Simulation summary

HfZr3Cl8 (R3m) / SevenNet-0+D3(BJ) (machine-learned potential) / volume 21.3 A^3/atom
Cu2As (Fm-3m) / DFT-PBEsol / K_0 115 GPa